orthorhombic La3SnTe2 (Immm, No. 71) | r2SCAN meta-GGA | energy below which phonons contribute half of the electrical resistivity at 77 K 13 meV
SrAuIn3 (I4mm) | PBEsol + spin-orbit coupling | energy below which phonons contribute half of the electrical resistivity at 77 K 6.7 meV
tetragonal YCoGa5 (P4/mmm, No. 123) | r2SCAN meta-GGA | energy below which phonons contribute half of the electrical resistivity at 77 K 13 meV
orthorhombic TmNiGe3 (Cmmm, No. 65) | r2SCAN meta-GGA | energy below which phonons contribute half of the electrical resistivity at 77 K 11 meV
LaIr2 (Fd-3m) | r2SCAN meta-GGA | energy below which phonons contribute half of the electrical resistivity at 77 K 9.5 meV
orthorhombic ScPtGe (Pnma, No. 62) | r2SCAN meta-GGA | energy below which phonons contribute half of the electrical resistivity at 77 K 11 meV
MgPt5P (P4/mmm) | r2SCAN meta-GGA | energy below which phonons contribute half of the electrical resistivity at 77 K 11 meV
CaPt5 (P6/mmm) | r2SCAN meta-GGA | energy below which phonons contribute half of the electrical resistivity at 77 K 9.0 meV
cubic CaPtSi (P2_13, No. 198) | PBEsol + spin-orbit coupling | energy below which phonons contribute half of the electrical resistivity at 77 K 7.9 meV
hexagonal LaPdAu4 (P-6m2, No. 187) | PBEsol + spin-orbit coupling | energy below which phonons contribute half of the electrical resistivity at 77 K 6.2 meV
hexagonal Hf5Si3 (P6_3/mcm, No. 193) | PBEsol + spin-orbit coupling | energy below which phonons contribute half of the electrical resistivity at 77 K 13 meV
tetragonal Nb4Co4Si7 (I4/mmm, No. 139) | r2SCAN meta-GGA | energy below which phonons contribute half of the electrical resistivity at 77 K 21 meV
tetragonal Ta8W (I4/mmm, No. 139) | r2SCAN meta-GGA | energy below which phonons contribute half of the electrical resistivity at 77 K 13 meV
Ca2Pt3Zn (R-3m) | PBEsol + spin-orbit coupling | energy below which phonons contribute half of the electrical resistivity at 77 K 11 meV
LaNi2In (Pmma) | r2SCAN meta-GGA | energy below which phonons contribute half of the electrical resistivity at 77 K 9.5 meV
tetragonal NbW6Mo (P4/mmm, No. 123) | r2SCAN meta-GGA | energy below which phonons contribute half of the electrical resistivity at 77 K 20 meV